DFT results

| compound | space group | case | method | remark | result |
|---|---|---|---|---|---|
| ordered Zr₀.₂₅Ti₀.₇₅O₂ | Pm, No. 6 | [010] axis strained uniaxially by +2.4% | SG4 | - | volume per atom 12.3 Å^3/atom |
| LaZnSn2 | P21/m | on the lattice of LaZnGe2 | r2SCAN | - | density of electronic states g(E) within roughly 0.2 eV on either side of the Fermi level 0.365 states/eV per atom |
| VCo₃ | I4/mmm, No. 139 | - | r2SCAN | doubtful | D_calc 8.482 g/cc; mean distance to the closest neighbouring atom 2.493 Å; unit-cell parameter a 3.525 Å; c-axis length 7.175 Å; Co-site bond length averaged over the 12 nearest neighbours 2.507 Å |
| LiIrSe₂ | P3̄m1, No. 164 | under 4 GPa | r2SCANh | - | calculated VBM–CBM gap 1.49 eV |